First-principles data

Ca3Pt6PdB2 (C2/m), neutral B vacancy, 36-atom cell by r²SCAN → density of states within about 0.4 eV of the Fermi level 0.338 states/eV per atom
LiBa2CuP2 (P-6m2), (11-20) surface plane, 4.3 Å thick layer by GGA-PBEsol → ionization potential 2.2 eV
Pd6Au2Ag (C2/m), (100) surface plane, 8.4 Å thick layer by SevenNet-l3i5 (machine-learned potential) → surface energy 1.4 J/m²
ordered Hg0.25Zn0.75S (P3m1) by HISS → calculated smallest direct gap 2.328 eV
Pt13Ag3 (Amm2), Vac_Pt (q = 0) (site 6 of 7), 32-atom supercell, Pt-rich conditions by PET-OMAD-S (machine-learned potential) → formation energy 1.1 eV
CsHgBrCl2 (P21/m) by GGA-PBEsol → formation energy -1.2 eV per atom
Li5AlS4 (P21/m) by GGA-PBEsol → calculated widest gap near the Fermi level 3.460 eV, calculated gap between filled and empty levels 3.460 eV
fluorite-type CoSi2 (Fm-3m), W_Si, 1/16 substitution by HSE → density of states within about 0.4 eV of the Fermi level 0.269 states/eV per atom
SrS2 (C2/c), S_i (q = 0), 24-atom supercell, Sr-rich conditions by GGA-PBEsol → formation energy 3.2 eV
YPt9Ga2 (P4/mmm), neutral Ga vacancy, 24-atom cell by r2SCAN+SOC → density of states within about 0.4 eV of the Fermi level 0.688 states/eV per atom
Ru4Ge3Si3 (C2), neutral Si vacancy (8-fold site), 40-atom cell, from the pure elements by r²SCAN → formation energy 3.6 eV
MoRu3Al2 (Cmmm) by r²SCAN → density of states within about 0.4 eV of the Fermi level 0.340 states/eV per atom
Ga5Al2As7 (Imm2), neutral Ga vacancy (site 1 of 3), 28-atom cell by HISS (remark: doubtful) → calculated widest gap near the Fermi level 0.958 eV, net spin moment of the cell 0.500 μB, largest spin moment on one atom 0.282 μB
BiSb3Te6 (Imm2), (100) surface plane, 4.3 Å thick layer by SCAN+rVV10 (remark: doubtful) → work function 4.2 eV
ScGa2AlN4 (Cmmm), Fe_Ga, 1/8 substitution by GGA-PBEsol (remark: doubtful) → substitution energy 0.8 eV
Ga2Al3As4Sb (Imm2), (010) surface plane, 4.1 Å thick layer by r²SCAN → calculated band gap 1.5 eV